Simulation summary

[r²SCAN+U] MnVF6 in P-1: mean atomic volume = 13.3 A^3/atom
[r²SCAN] RbTlAgF3 in P21/m: minimum thallium–fluorine bond distance d_min = 2.28 Å, minimum silver–fluorine bond distance d_min = 2.30 Å, minimum rubidium–fluorine bond distance d_min = 2.72 Å
[r²SCAN] Ca2MgPt3Al4 in #115: unscreened free-electron (Drude) plasma energy = 5.02 eV, lowest bare plasma energy over all polarisations = 3.28 eV, lowest plasmon energy = 14.13 eV, quasi-static Q_LSPR (−ε1/ε2) at 633 nm = 1.3, opaque-surface solar absorptance α_sol = 28 %, T_lum (film thickness 10 nm) = 39 %
[r²SCAN+rVV10] Sr4BiAsN in Cmcm: DOS at EF with SOC = 0.55 per eV per atom